r2SCAN+U gives monoclinic Li3Mn(PO4)2 (C2/c) a mh* along b of 2.2 mₑ, a mh at 7° to [001] of 3.6 mₑ and a hole effective mass at 7° from the a* axis of 8.4 mₑ.
r²SCAN gives La2Pd4ZnSi3 (P-4m2) an incompressibility of 123 GPa.
r2SCAN+U predicts that Sr3La2CoFe4O15 (R-3m) has a cell volume per atom of 12 Å^3/atom.
r²SCAN gives rhombohedral Sc8P3Te3S (R-3m) a density of states at the Fermi energy of 0.47 per eV per atom.
r2SCAN+rVV10 gives monoclinic yttrium thiophosphate (P2_1/c) a computed smallest valence-to-conduction band separation at the same k-point of 2.45 eV.
r²SCAN predicts that tetragonal CaScPt2Zn (I-4m2) has a L* value of 70, a CIELAB red-green coordinate a* of -2, a CIELAB b* (+ yellow, − blue) of -1 and a chroma C* of 2.
r²SCAN gives Mg3AuZn2 (Cmmm) an Au 5d contribution to N(EF) in states per eV per Au atom of 0.043 and a Zn 3d contribution to N(EF) in states per eV per Zn atom of 0.004.
r²SCAN predicts that orthorhombic YMgSi3 (Cmcm) has a formation enthalpy of -0.3 eV atom⁻¹.
r2SCAN+rVV10 predicts that C12H12N2 (P-1) has an average Bader volume of C of 10.6 Å³, an average Bader volume of H of 6.3 Å³ and an average Bader volume of N of 14.1 Å³.
r2SCAN+U gives trigonal Na2BaMn(PO4)2 (P-3m1) a mean combined spin moment of each Mn atom and the polarization it induces of 5 μ_B.
r²SCAN predicts that tetragonal HfFePd6 (P4/mmm) has a DOS at the Fermi level (SOC included) of 0.32 per eV per atom.
r²SCAN gives tetragonal ZrNbO4 (I4_1md) a real part of the dielectric function at 633 nm of 2.4 and an ε″(633 nm) of 1.6.
r²SCAN predicts that tetragonal CaScPd (P4/nmm) has an average Bader volume of Ca of 17.2 Å³, an average Bader volume of Sc of 13.4 Å³ and an average Bader volume of Pd of 44.6 Å³.
Measurements on CaSb4O4(SO4)2(OH)2·2H2O (C2/c) find a density of 3.8 g/cm³ (peretaite). r2SCAN+rVV10 predicts that monoclinic CaSb4O4(SO4)2(OH)2·2H2O (C2/c) has a shear modulus of 21.3 GPa, a modulus of elasticity of 55.6 GPa, a Poisson's ratio σ of 0.30, a crystal density of 4.14 g/cm³, a bulk modulus of elasticity of 44.8 GPa and a universal anisotropy index A^U of 1.3.
r²SCAN predicts that tetragonal Pd7AuAs2 (I4/mmm) has an intensity reflection coefficient at 450 nm of 51 %, an intensity reflection coefficient at 550 nm of 50 %, an intensity reflection coefficient at 633 nm of 55 % and an intensity reflection coefficient at 650 nm of 56 %.
r²SCAN gives orthorhombic MnFe5 (Cmmm) a formation enthalpy of 0.1 eV atom⁻¹.
r²SCAN gives monoclinic Ba2Pt2In3Sn (Cm) an interband contribution to ε2 at 3 eV of 11 and an interband contribution to ε2 at 5 eV of 5.3.
r²SCAN gives orthorhombic CeMn2Al10 (Cmcm) an average Bader volume of Ce of 20.8 Å³, an average Bader volume of Mn of 20.7 Å³ and an average Bader volume of Al of 14.9 Å³.
r²SCAN gives LaTa2O5N (P21) a shear modulus of 90.7 GPa, a modulus of elasticity of 233 GPa, a Poisson's ratio σ of 0.28, a crystal density of 8.37 g/cm³, a bulk modulus of elasticity of 176 GPa and a universal anisotropy index A^U of 0.35.
r²SCAN predicts that orthorhombic VFeNiRh (Pmmm) has a stiffness matrix element C11 of 279 GPa, a stiffness matrix element C12 of 153 GPa, a stiffness matrix element C13 of 159 GPa, a stiffness matrix element C22 of 339 GPa, a stiffness matrix element C23 of 150 GPa and a stiffness matrix element C33 of 285 GPa.
r²SCAN gives orthorhombic Y3Co6Ge5 (Pmmn) an Y 4d contribution to N(EF) in states per eV per Y atom of 0.46, a Co 3d contribution to N(EF) in states per eV per Co atom of 0.46, a Ge 4s contribution to N(EF) in states per eV per Ge atom of 0.021 and a Ge 4p contribution to N(EF) in states per eV per Ge atom of 0.23.
r2SCAN+rVV10 predicts that monoclinic PaZrBr5 (P2_1/m) has a volume magnetization μ0M of 0.12 T and a degree of spin polarisation at the Fermi energy of 7 %.
r²SCAN predicts that orthorhombic CsOH·2H2O (Pca2_1) has an incompressibility of 22 GPa.
r²SCAN gives tetragonal RhPtGaAl (P4mm) a spectral extent of optical hyperbolicity of 0.00 eV and an interband ε2 averaged over 800–2500 nm of 26.
r²SCAN gives tetragonal Y2CuGa (P4/mmm) a shear modulus of 40.0 GPa, a modulus of elasticity of 101 GPa, a Poisson's ratio σ of 0.27, a crystal density of 5.91 g/cm³, a bulk modulus of elasticity of 72.5 GPa and a universal anisotropy index A^U of 0.08.
r²SCAN predicts that tetragonal Ca4ZrPd5 (P4/mmm) has a computed energy gap of 0.0 eV.
r2SCAN+rVV10 predicts that monoclinic Nb2WS6 (C2/m) has a L* value of 72, a CIELAB red-green coordinate a* of -7, a CIELAB b* (+ yellow, − blue) of 10 and a chroma C* of 12.
r2SCAN+rVV10 gives tetragonal Ba2La4Sb3N2 (I4/mmm) a DOS at the Fermi level (SOC included) of 0.28 per eV per atom.
r²SCAN gives Cr2Rh9Ir (P4/mmm) a formation enthalpy of -0.1 eV atom⁻¹.
r2SCAN+rVV10 predicts that rhombohedral Ca2PbI6 (R-3m) has a Vzz at the Ca nucleus of 0.26 ×10²¹ V/m², an asymmetry parameter of the electric field gradient at Ca of 0.00, an absolute value of eQV_zz/h at the calcium nucleus of 0.256 MHz, a highest NQR transition frequency for Ca of 0.055 MHz, a Vzz at the Pb nucleus of 0.53 ×10²¹ V/m² and an asymmetry parameter of the electric field gradient at Pb of 0.00.
r²SCAN gives BaCu3 (Pmmn) an incompressibility of 50 GPa.
r2SCAN+rVV10 gives cubic MgMn2Te4 (Fd-3m) a formation enthalpy of -0.6 eV atom⁻¹.